Calculated properties

| formula | symmetry | lab value | theory | calculated E_gap [eV] |
|---|---|---|---|---|
| Rb2NpI4Cl2 | C2/m | - | HSE06 | 2.3 |
| Fe2PtO | C2 | - | HSE06 | 0.0 |
| NaSbBr2F4 | P42/m | - | HSE06 | 3.8 |
| ordered LaSe0.75S0.25 | Pm-3m | - | HSE06 | 0.0 |
| C18H14Cl2CoN2 | P2/c | - | r2SCAN+rVV10 | 1.9 |
| ZnAu2O4 | I41/a | - | GW (G0W0@r2SCAN) | 2.8 |
| C20H20S4Sn | I-4 | - | r2SCAN+rVV10 | 3.9 |
| Ba3(BO3)2 | C2/m | - | r2SCAN | 3.5 |
| 2H-carborundum | - | band gap 3.3 eV (2H, indirect) | GW (G0W0@r2SCAN) | 3.5 |
| ScMnP | P-62m | - | r2SCAN | 0.0 |
| CaZnP14 | Pnma | - | HSE06 | 1.9 |
| RbLaBeSe3 | Cmcm | - | HSE06 | 3.1 |
| La2SiN3 | Cmce | - | r2SCAN | 0.0 |
| Nb2VS6 | C2/m | - | HSE06 | 0.1 |
| KZn(BH4)Cl2 | P21/m | - | HSE06 | 6.5 |
| Rb2KCdF6 | P21/c | - | HSE06 | 0.4 |
| CsCl-type plutonium monoarsenide | - | - | r2SCAN | 0.0 |
| BrF4·2HF | Pc | - | HSE06 | 2.5 |
| CaGeS2 | P21/m | - | HSE06 | 1.5 |
| FeRuIrGa | F-43m | - | r2SCAN | 0.0 |
| ScPd | Pnma | ScPd (CsCl type, Pm-3m): band gap 0 eV (a metal, no gap) | r2SCAN | 0.0 |
| K3TlCl6 | P21/c | - | r2SCAN+rVV10 | 3.1 |
| HgZnCoF6 | P-31c | - | HSE06 | 2.5 |
| YNiCuSn2 | I-4m2 | - | r2SCAN | 0.0 |
| Rb2Mg(SeO4)2·6H2O | P21/c | - | HSE06 | 6.2 |
| MnAlF5 | Cmcm | - | HSE06 | 6.1 |
| TaVP | P-62m | - | r2SCAN | 0.0 |
| LuScO3 | Pnma | - | HSE06 | 6.4 |
| TlAg2IrCl6 | R-3 | - | HSE06 | 3.2 |
| BaLa4Cr4TiO15 | Cmmm | - | HSE06 | 3.3 |
| RbAcAu2Sb2 | P-3m1 | - | HSE06 | 0.0 |
| sodium iron double molybdate (NaFeMo2O8) | C2/c | - | HSE06 | 3.8 |